F-43m InP(111)B on R-3m TlBiS2(0001) by r2SCAN+rVV10 with HSE06 band edges → valence band lineup (InP measured from TlBiS2) 0.214 eV, conduction band lineup (InP measured from TlBiS2) 1.20 eV
F-43m AlP(110) on C2/c NdNbO4(010) by r2SCAN+rVV10 with HSE06 band edges (remark: 4f levels left out) → valence band lineup (AlP measured from NdNbO4) 3.27 eV, conduction band lineup (AlP measured from NdNbO4) 0.347 eV
MgAl2O4(110) grown on AlGaAs2(100) [zincblende (110)], coincidence cell 2 by r2SCAN+rVV10 with HSE06 band edges → valence band lineup (MgAl2O4 measured from AlGaAs2) -4.12 eV, conduction band lineup (MgAl2O4 measured from AlGaAs2) 1.40 eV
CaZnF4(112) grown on TeO2(110) by r2SCAN+rVV10 with HSE06 band edges → valence band lineup (CaZnF4 measured from TeO2) -2.77 eV, conduction band lineup (CaZnF4 measured from TeO2) 0.926 eV
Fm-3m MgS(100) on I-42m Cu2ZnGeS4(001) by r2SCAN+rVV10 with HSE06 band edges → valence band lineup (MgS measured from Cu2ZnGeS4) -1.09 eV, conduction band lineup (MgS measured from Cu2ZnGeS4) 1.08 eV
Fm-3m BaF2(111) on R-3c Fe2O3(0001) by r2SCAN+rVV10 with HSE06 band edges → valence band lineup (BaF2 measured from Fe2O3) -3.37 eV, conduction band lineup (BaF2 measured from Fe2O3) 2.02 eV
Pnma YAlO3(100) on I4/mcm Ba3SiO5(112) by r2SCAN+rVV10 with HSE06 band edges → valence band lineup (YAlO3 measured from Ba3SiO5) -2.63 eV, conduction band lineup (YAlO3 measured from Ba3SiO5) -0.210 eV
NaCl(100) grown on Si(100) by r2SCAN+rVV10 with HSE06 band edges → valence band lineup (NaCl measured from Si) -3.72 eV, conduction band lineup (NaCl measured from Si) 1.85 eV
RbF(100) grown on BaTe3(100), coincidence cell 2 by r2SCAN+rVV10 with HSE06 band edges → valence band lineup (RbF measured from BaTe3) -1.96 eV, conduction band lineup (RbF measured from BaTe3) 4.39 eV
F-43m AlP(110) on P21/m HfSe3(001) by r2SCAN+rVV10 with HSE06 band edges → valence band lineup (AlP measured from HfSe3) 0.329 eV, conduction band lineup (AlP measured from HfSe3) 1.77 eV
RbBr(100) grown on Rb2PtCl6(100) by r2SCAN+rVV10 with HSE06 band edges → valence band lineup (RbBr measured from Rb2PtCl6) 0.00873 eV, conduction band lineup (RbBr measured from Rb2PtCl6) 2.35 eV
Fd-3m Ge(110) on P63/m Si3N4(10-10) by r2SCAN+rVV10 with HSE06 band edges → valence band lineup (Ge measured from Si3N4) 2.14 eV, conduction band lineup (Ge measured from Si3N4) -2.98 eV